Computed values

* hexagonal nickel monoselenide (space group P63/mmc), at 2.5 gigapascals: SCAN density of states within about 0.2 eV of the Fermi level 0.609 states/eV per atom, mean Fermi velocity 4.268 10⁵ m/s
* Ta2Nb2AsBi3 (space group C2): PBEsol density of states within about 0.2 eV of the Fermi level 0.275 states/eV per atom
* W2HfS6 (space group P3m1): PBE+D3(BJ) density of states within about 0.2 eV of the Fermi level 0.116 states/eV per atom
* RuMo2 (space group I4/mmm): PBE density of states within about 0.2 eV of the Fermi level 0.768 states/eV per atom, mean Fermi velocity 6.120 10⁵ m/s
* Mn5FeGe2 (space group Amm2): r²SCAN+rVV10 density of states within about 0.2 eV of the Fermi level 0.604 states/eV per atom, spin polarisation near the Fermi level -26.36 %, largest spin moment on one atom 3.599 μB
* As2SbTe2S (space group P-3m1): LDA density of states within about 0.2 eV of the Fermi level 0.467 states/eV per atom
* CoPt2Ni (space group Pmmm), -1.5% biaxial strain in the (100) plane: revPBE density of states within about 0.2 eV of the Fermi level 1.127 states/eV per atom, mean Fermi velocity 3.241 10⁵ m/s, spin polarisation near the Fermi level -52.89 %, largest spin moment on one atom 1.901 μB
* MgHgBi (space group F-43m): r²SCAN+D3(BJ) density of states within about 0.2 eV of the Fermi level 0.555 states/eV per atom
* NaAlSi (space group P4/nmm), biaxial ε∥ = +0.75%, (001) plane: PBEsol density of states within about 0.2 eV of the Fermi level 0.138 states/eV per atom, energy relative to the unstrained cell 0.484 meV/atom, mean in-plane stress, positive in tension 0.759 GPa
* ZrWN2 (space group R-3m), lattice fixed to that of ZrTiN2: revPBE density of states within about 0.2 eV of the Fermi level 0.453 states/eV per atom, mean Fermi velocity 6.363 10⁵ m/s
* AuInSn3 (space group Cc), uniaxially strained by -1.5% along [001]: r2SCAN density of states within about 0.2 eV of the Fermi level 0.390 states/eV per atom, energy relative to the unstrained cell 0.872 meV/atom, uniaxial stress, positive in tension -0.689 GPa
* ScZrPt4 (space group F-43m): PBE density of states within about 0.2 eV of the Fermi level 0.691 states/eV per atom
* tungsten monocarbide (space group P63mc): PBE density of states within about 0.2 eV of the Fermi level 0.413 states/eV per atom
* Ti3Cu (space group Pm-3n): PBEsol (remark: doubtful: the average over energy may be far from the value at the Fermi level itself, and can even change the other way) density of states within about 0.2 eV of the Fermi level 1.274 states/eV per atom
* Pb2NI (space group R-3m): PBE density of states within about 0.2 eV of the Fermi level 0.143 states/eV per atom
* PbSiAs2 (space group P3m1): PBEsol density of states within about 0.2 eV of the Fermi level 0.346 states/eV per atom, mean Fermi velocity 6.439 10⁵ m/s